According to DFT (r2SCAN), a (110) slab of Ti₂ZnGe₃ (about 8 Å thick (on the ordered crystal's own axes), with Mn for the outermost Ti) (remark: doubtful) has a WF of 4.40 eV.
At the DFT-PBEsol level, a LaCuIn(101̄0) slab (P6̄2m, no. 189) (6.4 Å film) shows a surface energy σ of 1.20 J m-2.
According to hybrid DFT (HSE06), a Rb₂IrO₂F₄(110) slab (C2/m, no. 12) (20.7 Å film) has an E_vac − E_VBM of 5.36 eV.
According to DFT (r2SCAN), Si_P (next to 4 Ga) in InGa₂P₂Sb (Imm2, no. 44) (1 in 10) has a substitutional energy of 1.11 eV.
At the hybrid DFT (HSE06) level, an AgAl(001) slab (P2₁/m, no. 11) (6.6 Å film) (remark: doubtful) shows a WF of 4.21 eV.
At the DFT-PBEsol level, a NiCu₃Al₃(112̄0) slab (R3m, no. 160) (4.0 Å film) shows a theoretical Eg of 0.00 eV.
According to DFT (r2SCAN), Cu₃NiTeSe₃ (R3m, no. 160) has a cell volume per atom of 21.2 Å^3/atom.
At the MACE-MPA-0 (machine-learned potential) level, Ta₁₀Nb₂Ru₃ (Cm, no. 8) shows a formation energy from the elements of -0.20 eV per atom.
According to optB88-vdW, a Ba₂SrZn₂Ga₂(112̄0) slab (R3̄m, no. 166) (11.2 Å film) (remark: doubtful: it includes the strain energy of another functional's geometry) has a surface energy σ of 0.65 J m-2.
According to DFT (r2SCAN), Ti₃GaC (Cmcm, no. 63) has a cell volume per atom of 14.0 Å^3/atom.
At the hybrid DFT (HSE06) level, neutral V_Sc (site 4 of 4) in YSc₄AlN₆ (Cm, no. 8) (24-atom cell) shows a theoretical widest gap in the density of states around EF of 0.816 eV, a theoretical highest occupied to lowest unoccupied eigenvalue gap of 0.000 eV, a net μ_spin per cell of 3 μ_B and a largest atomic spin magnetic moment of 0.598 μ_B.
According to hybrid DFT (HSE06), a Pd₂NiGe₄(112̄0) slab (R3̄m, no. 166) (9.6 Å film) (remark: doubtful: it includes the strain energy of another functional's geometry) has a surface energy σ of 0.97 J m-2.